DFT results

Task: estimate the r2SCAN meta-GGA result for LiTlSn2Br6 (R3).
Answer: r2SCAN gap without the coupling 2.05 eV